Simulation summary

- P replacing In near the interface of Al2O3 on In-terminated InP(001), 0.9 Å from interface 1 toward the InP bulk, top cation-terminated (001) InP/Al2O3 boundary, bonds to 2 O + 2 P: TASK (remark: one site in one model; a metastable level in HSE06; a charge may be bound only by the small cell; the same calculation in HSE06 missed its lab check) Fermi level position above the InP VBM where the stable charge state changes between +2 and +1 1.48 eV
- P-site vacancy close to the HfO2/InP(001) interface (In-terminated substrate), 2.0 Å into the InP from interface 2, the lower cation-terminated (001) face of InP against HfO2, at a site bonded to 4 In: TASK (remark: one site in one model; a metastable level in HSE06; the same calculation in HSE06 missed its lab check) Fermi level position above the InP VBM where the stable charge state changes between +3 and +2 0.40 eV